DFT results

| formula | case | theory | remark | smallest-magnitude principal component of the indium-115 hyperfine interaction [MHz] | indium-115 hyperfine tensor eigenvalue with the second-largest absolute value [MHz] | ¹¹⁵In hyperfine A-tensor eigenvalue with the largest absolute value [MHz] |
|---|---|---|---|---|---|---|
| c-indium oxide | F-F pair (F_i–F_O), charge +1, spin 1/2, about C1 symmetry, nucleus: In with 5 O at 2.10 to 2.23 Å and 1 F at 2.16 Å, 2.23 Å from the atom with the most spin | DFT-HSE06 | the isotropic part lacks core polarization | -143 | -157 | -159 |